Calculated properties

Sr₂SnSe₃ (space group C2/c) | DD-r²SCANH with spin-orbit coupling | excess of the least direct gap over the band gap by DD-r2SCANH: 0.00 eV